Simulation summary

* clean (10-10) surface of β-Si3N4, surface N atom (bonded to 2 Si, and to Hf of the adsorbate; level with the adsorbate-free surface's top heavy atom) beside reacted Hf(NMe2)4 (split into C6H17HfN3 (on N and Si), H (on N) and C2H6N (on Si)), coverage 0.76 per nm²: HSE06 ΔSCF on r2SCAN+rVV10 geometries (remark: its lab check passed, but had no case like this; other products may be lower) EB(N 1s) (adsorbate-free surface E_vac = 0, calibrated to one experimental line) 402.72 eV, N 1s binding energy shift relative to the substrate peak -0.87 eV
* hydroxylated monoclinic ZrO2(-111), with 4.5 bridging OH per nm², N atom (bonded to 2 C and Sn, and to Zr of the surface; one of 2 alike) of intact adsorbed Sn(NMe2)4, coverage 0.75 per nm²: r2SCAN ΔSCF on r2SCAN+rVV10 geometries (remark: its lab check passed, but had no case like this; a bond of the surface opens) EB(N 1s) (adsorbate-free surface E_vac = 0, calibrated to one experimental line) 402.91 eV
* hydroxylated m-HfO2(-111) with 2.3 terminal OH, 2.3 bridging OH and 2.3 H2O per nm², N atom (bonded to 2 C and Hf; N-C 1.44 to 1.46 Å, N-Hf 2.04 Å) of intact adsorbed Hf(NMe2)4, coverage 0.76 per nm²: PBEsol ΔSCF on r2SCAN+rVV10 geometries (remark: its lab check passed, but had no case like this; at best metastable, as a reacted form is lower; a bond of the surface opens) EB(N 1s) (adsorbate-free surface E_vac = 0, calibrated to one experimental line) 402.53 eV
* bare amorphous Al2O3, N atom (bonded to 3 H, and to Al of the surface) of intact adsorbed NH3, coverage 0.90 per nm²: PBEsol ΔSCF on r2SCAN+rVV10 geometries (remark: one small patch, and a learned potential made the glass) EB(N 1s) (adsorbate-free surface E_vac = 0, calibrated to one experimental line) 407.59 eV
* monoclinic HfO2(010) between TiN(001) electrodes, N atom (bonded to 6 Ti at 2.08 to 2.20 Å; 3.0 Å from the defect's centre; 2.1 Å into the electrode from the electrode's outer plane) at an N vacancy (4.2 Å into the electrode from the electrode's outer plane) in a stack: LAK ΔSCF on r2SCAN geometries (remark: atoms' shifts narrowly missed their lab check; one small model of the interface; the stack has a lower, rebuilt form) N 1s core-electron binding energy (CEBE) from the Fermi level, with one-line calibration to experiment 397.11 eV, EB(N 1s) − mean EB(N 1s, defect-free electrode interior) 0.14 eV
* adsorbate-free Pt(111), N atom (in C6H14NSi; bonded to 2 C and Si) of reacted SiH3(NiPr2) (split into C6H14NSi (on Pt) and 3 × H (on Pt)), coverage 0.94 per nm²: RPBE ΔSCF on r2SCAN+rVV10 geometries (remark: its lab check passed, but had no case like this; other products may be lower) EB(N 1s) (EF = 0, calibrated to one experimental line) 397.86 eV
* clean CoSi2(111) surface with Si–Co–Si trilayer termination, N atom (bonded to 2 C and Si, and to Si of the surface) of intact adsorbed SiH3(NMe2), coverage 0.91 per nm²: PBEsol ΔSCF on r2SCAN+rVV10 geometries (remark: its lab check passed, but had no case like this; at best metastable, as a reacted form is lower) EB(N 1s) (EF = 0, calibrated to one experimental line) 400.01 eV
* adsorbate-free Cu(111), N atom (bonded to 2 C and Ge; N-C 1.47 to 1.48 Å, N-Ge 1.89 Å) of intact adsorbed Ge(NMe2)4, coverage 1.14 per nm²: PBEsol ΔSCF on r2SCAN+rVV10 geometries (remark: its lab check passed, but had no case like this; the hole is probably overscreened in this small cell) EB(N 1s) (EF = 0, calibrated to one experimental line) 399.35 eV
* amorphous InGaZnO4 with 6.9 OH groups/nm², N atom (bonded to H, C and Si, and to Ga of the surface) of intact adsorbed SiH2(NHtBu)2, coverage 0.43 per nm²: HSE06 ΔSCF on r2SCAN+rVV10 geometries (remark: its lab check passed, but had no case like this; one small patch, and a learned potential made the glass; the surface is metastable, as it has a lower form; a bond of the surface opens) EB(N 1s) (adsorbate-free surface E_vac = 0, calibrated to one experimental line) 403.72 eV
* (101) surface of α-cristobalite SiO2 with a single-silanol density of 4.9 nm⁻², N atom (in C2H7GaN; bonded to 2 H and Ga; accepting an H bond from O) of the adsorbed product of the step O-GaEt2* + NH3 → O-GaEt(NH2)* + C2H6 (earlier: GaEt3 binds at O-H and loses Et as C2H6), coverage 0.61 per nm²: r2SCAN ΔSCF on r2SCAN+rVV10 geometries (remark: its lab check passed, but had no case like this; the product may have lower forms) EB(N 1s) (adsorbate-free surface E_vac = 0, calibrated to one experimental line) 404.37 eV
* amorphous Si2N2O with 1.7 NH2, 3.4 OH and 3.4 NH per nm², surface N atom (bonded to 2 H and Si, and to Hf of the adsorbate; level with the adsorbate-free surface's top heavy atom; one of 2 alike) beside intact adsorbed HfBr4, coverage 0.85 per nm²: PBEsol ΔSCF on r2SCAN+rVV10 geometries (remark: its lab check passed, but had no case like this; one small patch, and a learned potential made the glass; the surface is metastable, as it has a lower form) EB(N 1s) (adsorbate-free surface E_vac = 0, calibrated to one experimental line) 404.30 eV, N 1s binding energy shift relative to the substrate peak 2.01 eV
* adsorbate-free Al(111), N atom (bonded to 2 C and Ti; one of 2 alike) of intact adsorbed Ti(NMe2)4, coverage 0.91 per nm²: RPBE ΔSCF on r2SCAN+rVV10 geometries (remark: its lab check passed, but had no case like this; partly dissociated, with a bond stretched by over 18%; the hole is probably overscreened in this small cell) EB(N 1s) (EF = 0, calibrated to one experimental line) 398.35 eV
* bare GaN(10-10), surface N atom (bonded to 3 Ga, and to C of the adsorbate; 0.1 Å below the adsorbate-free surface's top heavy atom) beside intact adsorbed Mo(CO)6, coverage 1.01 per nm²: PBEsol ΔSCF on r2SCAN+rVV10 geometries (remark: its lab check passed, but had no case like this) EB(N 1s) (adsorbate-free surface E_vac = 0, calibrated to one experimental line) 403.12 eV, N 1s binding energy shift relative to the substrate peak 1.04 eV
* clean Cu2O(111), N atom (in C8H21N2Si; bonded to H, C and Si, and to Cu of the surface) of reacted SiH2(NHtBu)2 (split into C8H21N2Si (on Cu and O) and OH (with O from the slab, with no bond to the surface)), coverage 0.81 per nm²: HSE06 ΔSCF on r2SCAN+rVV10 geometries (remark: its lab check passed, but had no case like this; another termination may be more stable; the surface is metastable, as it has a lower form; includes a rearrangement of the slab; other products may be lower) EB(N 1s) (adsorbate-free surface E_vac = 0, calibrated to one experimental line) 404.66 eV
* Si0.5Ge0.5(100)-(2×1), with one Cl on each dimer atom, N atom (bonded to 2 C and Hf; one of 3 alike) of intact adsorbed Hf(NMe2)4, coverage 0.82 per nm²: PBEsol ΔSCF on r2SCAN+rVV10 geometries (remark: its lab check passed, but had no case like this; one random arrangement of the alloy; at best metastable, as a reacted form is lower) EB(N 1s) (adsorbate-free surface E_vac = 0, calibrated to one experimental line) 403.29 eV
* clean wurtzite ZnO(10-10), N atom (in C6H18N3Sn; bonded to 2 C and Sn, and to Zn of the surface; one of 2 alike) of the adsorbed product of the step Sn(NMe2)4 → Sn(NMe2)3* + NMe2*, coverage 0.75 per nm²: HSE06 ΔSCF on r2SCAN+rVV10 geometries (remark: its lab check passed, but had no case like this; the product may have lower forms) EB(N 1s) (adsorbate-free surface E_vac = 0, calibrated to one experimental line) 404.17 eV